At the LAK on r2SCAN geometries level, an O atom (bonded to 1 Ga and 3 Zn; to 1 Ga and 2 Zn without the defect; 3.78 Å from the defect) at interstitial H (charge -1; as a hydroxyl; nearest metals Zn at 2.5 Å, In at 2.9 Å, Ga at 3.3 Å, Ga at 3.4 Å and Zn at 3.6 Å) in reduced-density amorphous InGaZnO$_4$ (ρ = 4.75 g cm⁻³) (remark: such values missed their lab check; a learned potential made the glass; it may ionize in a larger cell; metals trap two of the electrons, and in HSE06 such forms are almost never as stable as charge +1) shows a C_Q(¹⁷O) of -3.02 MHz.